First-principles data

[scalar-relativistic r²SCAN] isolated neutral N–O diatomic system, lowest-lying electronic state obtained: energy of the highest occupied orbital at an internuclear distance of 0.05 Å = -6.38 eV, energy of the highest occupied orbital at an internuclear distance of 0.07 Å = -6.01 eV, energy of the highest occupied orbital at an internuclear distance of 0.1 Å = -5.57 eV, energy of the highest occupied orbital at an internuclear distance of 0.125 Å = -5.40 eV, energy of the highest occupied orbital at an internuclear distance of 0.15 Å = -5.43 eV, energy of the highest occupied orbital at an internuclear distance of 0.2 Å = -5.23 eV
[scalar-relativistic r²SCAN] isolated neutral O–Ti diatomic system, lowest-lying electronic state obtained: energy of the highest occupied orbital at an internuclear distance of 0.4 Å = -1.30 eV, energy of the highest occupied orbital at an internuclear distance of 0.45 Å = -3.10 eV, energy of the highest occupied orbital at an internuclear distance of 0.5 Å = -3.10 eV, energy of the highest occupied orbital at an internuclear distance of 0.6 Å = -2.96 eV, energy of the highest occupied orbital at an internuclear distance of 0.7 Å = -2.79 eV, energy of the highest occupied orbital at an internuclear distance of 0.8 Å = -2.76 eV
[scalar-relativistic r²SCAN] an isolated pair of neutral K and La atoms, lowest electronic state found: energy of the highest occupied orbital at an internuclear distance of 0.6 Å = -2.75 eV, energy of the highest occupied orbital at an internuclear distance of 0.7 Å = -4.08 eV, energy of the highest occupied orbital at an internuclear distance of 0.8 Å = -3.94 eV, energy of the highest occupied orbital at an internuclear distance of 0.9 Å = -3.57 eV, energy of the highest occupied orbital at an internuclear distance of 1 Å = -2.69 eV, energy of the highest occupied orbital at an internuclear distance of 1.1 Å = -2.88 eV
[scalar-relativistic r²SCAN] neutral Au atom interacting with a second neutral Au atom in vacuum, lowest-lying electronic state obtained: energy of the highest occupied orbital at an internuclear distance of 0.45 Å = -3.41 eV, energy of the highest occupied orbital at an internuclear distance of 0.5 Å = -3.92 eV, energy of the highest occupied orbital at an internuclear distance of 0.6 Å = -6.00 eV, energy of the highest occupied orbital at an internuclear distance of 0.7 Å = -6.78 eV, energy of the highest occupied orbital at an internuclear distance of 0.8 Å = -6.83 eV, energy of the highest occupied orbital at an internuclear distance of 0.9 Å = -7.07 eV
[scalar-relativistic r²SCAN] isolated neutral Fe–Sb diatomic system, lowest-lying electronic state obtained: energy of the highest occupied orbital at an internuclear distance of 0.3 Å = -5.01 eV, energy of the highest occupied orbital at an internuclear distance of 0.35 Å = -3.74 eV, energy of the highest occupied orbital at an internuclear distance of 0.4 Å = -4.79 eV, energy of the highest occupied orbital at an internuclear distance of 0.45 Å = -5.61 eV, energy of the highest occupied orbital at an internuclear distance of 0.5 Å = -5.35 eV, energy of the highest occupied orbital at an internuclear distance of 0.6 Å = -4.57 eV
[scalar-relativistic r²SCAN] isolated neutral N–Te diatomic system, lowest-lying electronic state obtained: energy of the highest occupied orbital at an internuclear distance of 0.45 Å = -3.56 eV, energy of the highest occupied orbital at an internuclear distance of 0.5 Å = -3.31 eV, energy of the highest occupied orbital at an internuclear distance of 0.6 Å = -2.82 eV, energy of the highest occupied orbital at an internuclear distance of 0.7 Å = -2.37 eV, energy of the highest occupied orbital at an internuclear distance of 0.8 Å = -2.81 eV, energy of the highest occupied orbital at an internuclear distance of 0.9 Å = -3.73 eV
[scalar-relativistic r²SCAN] an isolated pair of neutral Ar and Mo atoms, lowest electronic state found: energy of the highest occupied orbital at an internuclear distance of 0.25 Å = -5.10 eV, energy of the highest occupied orbital at an internuclear distance of 0.3 Å = -4.28 eV, energy of the highest occupied orbital at an internuclear distance of 0.35 Å = -5.21 eV, energy of the highest occupied orbital at an internuclear distance of 0.4 Å = -4.63 eV, energy of the highest occupied orbital at an internuclear distance of 0.45 Å = -4.62 eV, energy of the highest occupied orbital at an internuclear distance of 0.5 Å = -4.66 eV
[scalar-relativistic r²SCAN] isolated neutral Na–Bi diatomic system, lowest-lying electronic state obtained: energy of the highest occupied orbital at an internuclear distance of 0.6 Å = -4.93 eV, energy of the highest occupied orbital at an internuclear distance of 0.7 Å = -5.00 eV, energy of the highest occupied orbital at an internuclear distance of 0.8 Å = -5.22 eV, energy of the highest occupied orbital at an internuclear distance of 0.9 Å = -6.01 eV, energy of the highest occupied orbital at an internuclear distance of 1 Å = -5.42 eV, energy of the highest occupied orbital at an internuclear distance of 1.1 Å = -5.00 eV
[scalar-relativistic r²SCAN] isolated neutral Ar–Nb diatomic system, lowest-lying electronic state obtained: energy of the highest occupied orbital at an internuclear distance of 0.25 Å = -5.22 eV, energy of the highest occupied orbital at an internuclear distance of 0.3 Å = -4.93 eV, energy of the highest occupied orbital at an internuclear distance of 0.35 Å = -4.86 eV, energy of the highest occupied orbital at an internuclear distance of 0.4 Å = -3.67 eV, energy of the highest occupied orbital at an internuclear distance of 0.45 Å = -3.55 eV, energy of the highest occupied orbital at an internuclear distance of 0.5 Å = -4.14 eV
[scalar-relativistic r²SCAN] an isolated pair of neutral Ti and Mo atoms, lowest electronic state found: energy of the highest occupied orbital at an internuclear distance of 0.6 Å = -3.21 eV, energy of the highest occupied orbital at an internuclear distance of 0.7 Å = -3.01 eV, energy of the highest occupied orbital at an internuclear distance of 0.8 Å = -3.28 eV, energy of the highest occupied orbital at an internuclear distance of 0.9 Å = -4.50 eV, energy of the highest occupied orbital at an internuclear distance of 1 Å = -5.70 eV, energy of the highest occupied orbital at an internuclear distance of 1.1 Å = -4.62 eV
[scalar-relativistic r²SCAN] isolated neutral K–Ti diatomic system, lowest-lying electronic state obtained: energy of the highest occupied orbital at an internuclear distance of 0.5 Å = -5.51 eV, energy of the highest occupied orbital at an internuclear distance of 0.6 Å = -6.59 eV, energy of the highest occupied orbital at an internuclear distance of 0.7 Å = -5.40 eV, energy of the highest occupied orbital at an internuclear distance of 0.8 Å = -4.84 eV, energy of the highest occupied orbital at an internuclear distance of 0.9 Å = -3.73 eV, energy of the highest occupied orbital at an internuclear distance of 1 Å = -4.44 eV
[scalar-relativistic r²SCAN] isolated neutral Kr–Rb diatomic system, lowest-lying electronic state obtained: energy of the highest occupied orbital at an internuclear distance of 0.3 Å = -3.36 eV, energy of the highest occupied orbital at an internuclear distance of 0.35 Å = -3.68 eV, energy of the highest occupied orbital at an internuclear distance of 0.4 Å = -3.28 eV, energy of the highest occupied orbital at an internuclear distance of 0.45 Å = -2.93 eV, energy of the highest occupied orbital at an internuclear distance of 0.5 Å = -2.41 eV, energy of the highest occupied orbital at an internuclear distance of 0.6 Å = -4.07 eV
[scalar-relativistic r²SCAN] isolated neutral B–Cr diatomic system, lowest-lying electronic state obtained: energy of the highest occupied orbital at an internuclear distance of 1.4 Å = -3.72 eV, energy of the highest occupied orbital at an internuclear distance of 1.5 Å = -3.82 eV, energy of the highest occupied orbital at an internuclear distance of 1.6 Å = -4.65 eV
[scalar-relativistic r²SCAN] isolated neutral K–Lu diatomic system, lowest-lying electronic state obtained: energy of the highest occupied orbital at an internuclear distance of 0.3 Å = -3.51 eV, energy of the highest occupied orbital at an internuclear distance of 0.35 Å = -3.55 eV, energy of the highest occupied orbital at an internuclear distance of 0.4 Å = -3.25 eV, energy of the highest occupied orbital at an internuclear distance of 0.45 Å = -3.94 eV, energy of the highest occupied orbital at an internuclear distance of 0.5 Å = -3.89 eV, energy of the highest occupied orbital at an internuclear distance of 0.6 Å = -3.86 eV
[scalar-relativistic r²SCAN] isolated neutral Si–Lu diatomic system, lowest-lying electronic state obtained: energy of the highest occupied orbital at an internuclear distance of 0.25 Å = -3.73 eV, energy of the highest occupied orbital at an internuclear distance of 0.3 Å = -4.16 eV, energy of the highest occupied orbital at an internuclear distance of 0.35 Å = -4.31 eV, energy of the highest occupied orbital at an internuclear distance of 0.4 Å = -4.52 eV, energy of the highest occupied orbital at an internuclear distance of 0.45 Å = -4.19 eV, energy of the highest occupied orbital at an internuclear distance of 0.5 Å = -3.86 eV
[scalar-relativistic r²SCAN] an isolated pair of neutral P and Y atoms, lowest electronic state found: energy of the highest occupied orbital at an internuclear distance of 1.1 Å = -3.20 eV, energy of the highest occupied orbital at an internuclear distance of 1.2 Å = -3.27 eV, energy of the highest occupied orbital at an internuclear distance of 1.3 Å = -2.82 eV, energy of the highest occupied orbital at an internuclear distance of 1.4 Å = -2.49 eV, energy of the highest occupied orbital at an internuclear distance of 1.5 Å = -3.40 eV, energy of the highest occupied orbital at an internuclear distance of 1.6 Å = -3.59 eV
[scalar-relativistic r²SCAN] isolated neutral N–Ag diatomic system, lowest-lying electronic state obtained: energy of the highest occupied orbital at an internuclear distance of 0.45 Å = -4.88 eV, energy of the highest occupied orbital at an internuclear distance of 0.5 Å = -5.00 eV, energy of the highest occupied orbital at an internuclear distance of 0.6 Å = -5.46 eV, energy of the highest occupied orbital at an internuclear distance of 0.7 Å = -5.35 eV, energy of the highest occupied orbital at an internuclear distance of 0.8 Å = -5.36 eV, energy of the highest occupied orbital at an internuclear distance of 0.9 Å = -5.47 eV
[scalar-relativistic r²SCAN] an isolated pair of neutral Ge and Pt atoms, lowest electronic state found: energy of the highest occupied orbital at an internuclear distance of 0.35 Å = -4.06 eV, energy of the highest occupied orbital at an internuclear distance of 0.4 Å = -3.90 eV, energy of the highest occupied orbital at an internuclear distance of 0.45 Å = -4.49 eV, energy of the highest occupied orbital at an internuclear distance of 0.5 Å = -4.24 eV, energy of the highest occupied orbital at an internuclear distance of 0.6 Å = -4.11 eV, energy of the highest occupied orbital at an internuclear distance of 0.7 Å = -4.43 eV
[scalar-relativistic r²SCAN] isolated neutral Tc–W diatomic system, lowest-lying electronic state obtained: energy of the highest occupied orbital at an internuclear distance of 1.4 Å = -3.53 eV, energy of the highest occupied orbital at an internuclear distance of 1.5 Å = -3.57 eV, energy of the highest occupied orbital at an internuclear distance of 1.6 Å = -3.54 eV, energy of the highest occupied orbital at an internuclear distance of 1.8 Å = -3.48 eV, energy of the highest occupied orbital at an internuclear distance of 2 Å = -3.86 eV
[scalar-relativistic r²SCAN] isolated neutral Be–F diatomic system, lowest-lying electronic state obtained: energy of the highest occupied orbital at an internuclear distance of 0.6 Å = -3.79 eV, energy of the highest occupied orbital at an internuclear distance of 0.7 Å = -4.39 eV, energy of the highest occupied orbital at an internuclear distance of 0.8 Å = -4.65 eV, energy of the highest occupied orbital at an internuclear distance of 0.9 Å = -4.83 eV, energy of the highest occupied orbital at an internuclear distance of 1 Å = -4.99 eV, energy of the highest occupied orbital at an internuclear distance of 1.1 Å = -5.16 eV
[scalar-relativistic r²SCAN] isolated neutral Li–Ta diatomic system, lowest-lying electronic state obtained: energy of the highest occupied orbital at an internuclear distance of 0.9 Å = -5.05 eV, energy of the highest occupied orbital at an internuclear distance of 1 Å = -4.95 eV, energy of the highest occupied orbital at an internuclear distance of 1.1 Å = -4.85 eV, energy of the highest occupied orbital at an internuclear distance of 1.2 Å = -4.76 eV, energy of the highest occupied orbital at an internuclear distance of 1.3 Å = -4.67 eV, energy of the highest occupied orbital at an internuclear distance of 1.4 Å = -4.57 eV
[scalar-relativistic r²SCAN] isolated neutral Si–Br diatomic system, lowest-lying electronic state obtained: energy of the highest occupied orbital at an internuclear distance of 0.2 Å = -4.29 eV, energy of the highest occupied orbital at an internuclear distance of 0.25 Å = -3.95 eV, energy of the highest occupied orbital at an internuclear distance of 0.3 Å = -3.28 eV, energy of the highest occupied orbital at an internuclear distance of 0.35 Å = -4.42 eV, energy of the highest occupied orbital at an internuclear distance of 0.4 Å = -3.93 eV, energy of the highest occupied orbital at an internuclear distance of 0.45 Å = -3.07 eV
[scalar-relativistic r²SCAN] isolated neutral Sr–Pt diatomic system, lowest-lying electronic state obtained: energy of the highest occupied orbital at an internuclear distance of 1.4 Å = -3.19 eV, energy of the highest occupied orbital at an internuclear distance of 1.5 Å = -3.25 eV, energy of the highest occupied orbital at an internuclear distance of 1.6 Å = -3.35 eV, energy of the highest occupied orbital at an internuclear distance of 1.8 Å = -3.64 eV, energy of the highest occupied orbital at an internuclear distance of 2 Å = -3.96 eV, energy of the highest occupied orbital at an internuclear distance of 2.2 Å = -4.17 eV
[scalar-relativistic r²SCAN] isolated neutral Co–Ni diatomic system, lowest-lying electronic state obtained: energy of the highest occupied orbital at an internuclear distance of 0.25 Å = -6.32 eV, energy of the highest occupied orbital at an internuclear distance of 0.3 Å = -4.17 eV, energy of the highest occupied orbital at an internuclear distance of 0.35 Å = -3.12 eV, energy of the highest occupied orbital at an internuclear distance of 0.4 Å = -5.97 eV, energy of the highest occupied orbital at an internuclear distance of 0.45 Å = -4.71 eV, energy of the highest occupied orbital at an internuclear distance of 0.5 Å = -3.19 eV
[scalar-relativistic r²SCAN] isolated neutral Li–In diatomic system, lowest-lying electronic state obtained: energy of the highest occupied orbital at an internuclear distance of 1.4 Å = -4.08 eV, energy of the highest occupied orbital at an internuclear distance of 1.5 Å = -3.95 eV, energy of the highest occupied orbital at an internuclear distance of 1.6 Å = -3.82 eV, energy of the highest occupied orbital at an internuclear distance of 1.8 Å = -3.61 eV, energy of the highest occupied orbital at an internuclear distance of 2 Å = -3.50 eV, energy of the highest occupied orbital at an internuclear distance of 2.2 Å = -3.28 eV
[scalar-relativistic r²SCAN] an isolated pair of neutral Ag atoms, lowest electronic state found: energy of the highest occupied orbital at an internuclear distance of 0.35 Å = -3.85 eV, energy of the highest occupied orbital at an internuclear distance of 0.4 Å = -5.24 eV, energy of the highest occupied orbital at an internuclear distance of 0.45 Å = -5.48 eV, energy of the highest occupied orbital at an internuclear distance of 0.5 Å = -5.32 eV, energy of the highest occupied orbital at an internuclear distance of 0.6 Å = -5.20 eV, energy of the highest occupied orbital at an internuclear distance of 0.7 Å = -5.64 eV
[scalar-relativistic r²SCAN] an isolated pair of neutral Cl and Os atoms, lowest electronic state found: energy of the highest occupied orbital at an internuclear distance of 0.7 Å = -6.17 eV, energy of the highest occupied orbital at an internuclear distance of 0.8 Å = -5.26 eV, energy of the highest occupied orbital at an internuclear distance of 0.9 Å = -4.52 eV, energy of the highest occupied orbital at an internuclear distance of 1 Å = -5.47 eV, energy of the highest occupied orbital at an internuclear distance of 1.1 Å = -4.75 eV, energy of the highest occupied orbital at an internuclear distance of 1.2 Å = -4.50 eV
[scalar-relativistic r²SCAN] isolated neutral B–La diatomic system, lowest-lying electronic state obtained: energy of the highest occupied orbital at an internuclear distance of 0.15 Å = -1.58 eV, energy of the highest occupied orbital at an internuclear distance of 0.2 Å = -2.67 eV, energy of the highest occupied orbital at an internuclear distance of 0.25 Å = -3.21 eV, energy of the highest occupied orbital at an internuclear distance of 0.3 Å = -3.21 eV, energy of the highest occupied orbital at an internuclear distance of 0.35 Å = -3.25 eV, energy of the highest occupied orbital at an internuclear distance of 0.4 Å = -3.24 eV
[scalar-relativistic r²SCAN] isolated neutral C–Se diatomic system, lowest-lying electronic state obtained: energy of the highest occupied orbital at an internuclear distance of 0.125 Å = -3.03 eV, energy of the highest occupied orbital at an internuclear distance of 0.15 Å = -2.97 eV, energy of the highest occupied orbital at an internuclear distance of 0.2 Å = -2.23 eV, energy of the highest occupied orbital at an internuclear distance of 0.25 Å = -2.61 eV, energy of the highest occupied orbital at an internuclear distance of 0.3 Å = -2.66 eV, energy of the highest occupied orbital at an internuclear distance of 0.35 Å = -2.69 eV
[scalar-relativistic r²SCAN] an isolated pair of neutral V and Bi atoms, lowest electronic state found: energy of the highest occupied orbital at an internuclear distance of 2.2 Å = -4.94 eV, energy of the highest occupied orbital at an internuclear distance of 2.4 Å = -4.74 eV
[scalar-relativistic r²SCAN] isolated neutral Cu–Rh diatomic system, lowest-lying electronic state obtained: energy of the highest occupied orbital at an internuclear distance of 1.3 Å = -4.52 eV, energy of the highest occupied orbital at an internuclear distance of 1.4 Å = -4.57 eV, energy of the highest occupied orbital at an internuclear distance of 1.5 Å = -4.62 eV, energy of the highest occupied orbital at an internuclear distance of 1.6 Å = -4.64 eV, energy of the highest occupied orbital at an internuclear distance of 1.8 Å = -4.53 eV, energy of the highest occupied orbital at an internuclear distance of 2 Å = -4.59 eV
[scalar-relativistic r²SCAN] isolated neutral H–Os diatomic system, lowest-lying electronic state obtained: energy of the highest occupied orbital at an internuclear distance of 1.3 Å = -4.89 eV